Calculated properties

DFT (r2SCAN) predicts that YIrGe2 in Cmcm has a bulk modulus B of 124 GPa.
PET-OMat-S (machine-learned potential) predicts that Nb7W5 in Cmmm has a bulk modulus B of 215 GPa.
PET-OMat-S (machine-learned potential) gives Ca2CoZnO6 in C2/m a bulk modulus B of 131 GPa.
DFT-PBEsol gives ZrOsCoGa in F-43m (constrained to the ZrFeCoGa lattice) a bulk modulus B of 317 GPa.
DFT (r2SCAN) predicts that ZrW2 in P63/mmc (constrained to the TiW2 lattice) has a bulk modulus B of 293 GPa.
MACE-MPA-0 (machine-learned potential) gives Ba3V2O6 in I4/mmm a bulk modulus B of 78 GPa.
PET-OMat-S (machine-learned potential) predicts that ScNbCoSi2 in C2/m has a bulk modulus B of 158 GPa.
PET-OMat-S (machine-learned potential) gives Zr4RuAu in P4/mmm a bulk modulus B of 122 GPa.
MACE-MPA-0 (machine-learned potential) predicts that Pb2TiSiO6 in P4/mmm has a bulk modulus B of 179 GPa.
SevenNet-0+D3(BJ) (machine-learned potential) predicts that K2ReF6 in P-3m1 has a bulk modulus B of 32 GPa.
DFT (r2SCAN) predicts that Cd8SeTe7 in Pmm2 (constrained to the Hg8SeTe7 lattice) has a bulk modulus B of 40 GPa.
hybrid DFT (HSE06) gives Mg2La2Sb2C in I4/mmm a bulk modulus B of 58 GPa.
MACE-MPA-0 (machine-learned potential) predicts that In2Al2SbAs3 in P3m1 has a bulk modulus B of 55 GPa.
PET-OMat-S (machine-learned potential) predicts that MnFe4Co4Ni in P4mm has a bulk modulus B of 133 GPa.
PET-OMat-S (machine-learned potential) predicts that Au2GeTe3 in Imm2 has a bulk modulus B of 47 GPa.
DFT (r2SCAN) gives Fe2Ni9Si in P4/mmm a bulk modulus B of 221 GPa.
PET-OMAD-S (machine-learned potential) predicts that CoRh2Te2Se2 in Imma has a bulk modulus B of 116 GPa.
DFT (r2SCAN) gives CdPo in F-43m a bulk modulus B of 35 GPa.
DFT-PBEsol predicts that MoCr4Mg in F-43m has a bulk modulus B of 216 GPa.
MACE-MPA-0 (machine-learned potential) gives Hf4InC2As in P-6m2 a bulk modulus B of 146 GPa.
MACE-MPA-0 (machine-learned potential) gives Mn2Ag in I4/mmm (remark: not the ground state) a bulk modulus B of 79 GPa.
PET-OMat-S (machine-learned potential) gives Ti3FeRh2 in P4/mmm a bulk modulus B of 180 GPa.
hybrid DFT (HSE06) predicts that BaAg2 in Imma (constrained to the BaZn2 lattice) has a bulk modulus B of 44 GPa.
DFT (r2SCAN) predicts that Hf3Nb4N7 in C2/m has a bulk modulus B of 279 GPa.